MnGa2SbO8 (space group Cmmm, #65) by r2SCAN+rVV10 (remark: doubtful: it includes the strain energy of another functional's geometry) → formation energy -1.85 eV per atom
SrNiS2O (space group Cmcm, #63) by r²SCAN → formation energy -1.30 eV per atom
Sc2NbVO8 (space group I-4m2) by r²SCAN → formation energy -3.20 eV per atom
Hf2NbTe6 (space group C2/m, #12) by vdW-DF (remark: doubtful: it includes the strain energy of another functional's geometry) → formation energy -0.62 eV per atom